compound, functional, remark, result
lattice diffusion of Sn in fcc Ir, RPBE, the same calculation in r2SCAN missed its lab check, total activation energy for diffusion 3.62 eV
Ru grain-boundary diffusion in the Σ = 11 (113)[1-10] symmetric tilt GB of FCC Rh, PBEsol, the same calculation in r2SCAN missed its lab check; not relaxed in its magnetic state, "activation energy Q for diffusion parallel to [33-2], incl. any defect formation 3.89 eV; change in diffusion activation energy from bulk to boundary (direction of lowest activation energy) -1.60 eV; effective boundary activation energy with segregation, Qgb + E_seg, minus the bulk activation energy (lowest-Q direction) -1.61 eV"